Formula, Space group, Method, r2SCAN Reuss-averaged bulk modulus at room temperature [GPa]
Ti3Al2O, P4132, "r²SCAN, Reuss's bound at 300 K", 151.6
Ca2Hf7O16, R-3, "r²SCAN, Reuss's bound at 300 K", 188.2